Calculations on N on O's site in amorphous InGaZnO4 (at an O site originally bonded to Ga at 1.85 Å, Zn at 2.05 Å, In at 2.16 Å, In at 2.55 Å) with HSE06 hybrid DFT (remark: a learned potential made the glass; not checked against measurements, and a related check on crystals missed; the RPA puts such levels lower in energy; one site in one model) yield a (+/−) charge transition level below the CBM of 0.83 eV.